Simulation summary

Tl2SiS3 (C2/m) by r²SCAN+rVV10 → distance to the next valence band 0.03 eV
ScHfPd2 (Fm-3m) by r2SCAN meta-GGA → states at Fermi level with spin-orbit coupling 0.83 per eV per atom